Within r2SCAN, CuPmOS [P4/nmm] is found to have a shortest Pm–O bond length of 2.30 Å and a shortest Cu–S bond length of 2.40 Å.
Hf2FeF11 [Ibam] was studied in r²SCAN+U, where its shortest Fe–F bond length equals 1.90 Å and its shortest Hf–F bond length equals 1.96 Å.
NaF2 [Immm] was studied in r2SCAN, where its F–F nearest-neighbor distance equals 1.95 Å and its shortest Na–F bond length equals 2.36 Å.
HfInCuSe3 [P2_1/m] was studied in r2SCAN, where its shortest Cu–Se bond length equals 2.43 Å, its shortest Hf–Se bond length equals 2.61 Å and its shortest In–Se bond length equals 3.28 Å.
Within r²SCAN+rVV10, Cs3Mg2Br5Cl2 [I4/mmm] is found to have a shortest Mg–Cl bond length of 2.45 Å, a shortest Mg–Br bond length of 2.67 Å, a shortest Cs–Cl bond length of 3.43 Å and a shortest Cs–Br bond length of 3.63 Å.
RbHCl2 [R-3m] was studied in r²SCAN+rVV10, where its shortest H–Cl bond length equals 1.55 Å and its shortest Rb–Cl bond length equals 3.28 Å.
Within r2SCAN, MgZnMo2N4 [P-3m1] is found to have a shortest Mo–N bond length of 2.11 Å, a shortest Mg–N bond length of 2.18 Å and a shortest Zn–N bond length of 2.19 Å.
Within r²SCAN+rVV10, PaRb3Se4 [Cmmm] is found to have a shortest Pa–Se bond length of 2.68 Å and a shortest Rb–Se bond length of 3.31 Å.